Calculated properties

| Compound | Symmetry | Functional | B$_{0}$ [GPa] |
|---|---|---|---|
| AlY$_{3}$C$_{3}$ | Pnma, No. 62 | r2SCAN meta-GGA | 117 |
| Ga$_{2}$ZnLiNaTe$_{5}$ | P2$_{1}$2$_{1}$2$_{1}$, No. 19 | r²SCAN+rVV10 | 33 |
| ScP5O14 | Pnma | r2SCAN meta-GGA | 64 |
| Gd2UO6 | P-3m1 | r2SCAN meta-GGA | 174 |
| BaSrCeO4 | Pnma | r2SCAN meta-GGA | 90 |
| CsLa2AgSe4 | Cmcm | r²SCAN+rVV10 | 43 |
| Lu2Se3 | R-3m | r²SCAN+D4 | 30 |
| InAlSiS4 | I222 | DFT (PBEsol) | 22 |
| Au$_{2}$CuTi$_{2}$ | I4/mmm, No. 139 | r2SCAN meta-GGA | 154 |
| stibioclaudetite (SbAsO$_{3}$) | - | r²SCAN+D4 | 22 |
| Cd$_{2}$Ti$_{2}$O | P$\bar{3}$m1, No. 164 | r2SCAN meta-GGA | 117 |
| BiYO$_{3}$ | R3c, No. 161 | r2SCAN meta-GGA | 48 |
| PtBa$_{2}$Se | R$\bar{3}$m, No. 166 | r2SCAN meta-GGA | 39 |
| Hg$_{2}$Pd$_{5}$Ge | P4/mmm, No. 123 | DFT (PBEsol) | 164 |
| KGd2H2S2 | I4/mmm | r2SCAN meta-GGA | 55 |
| Mn$_{6}$CsGe$_{2}$ | P4/mmm, No. 123 | r2SCAN meta-GGA | 33 |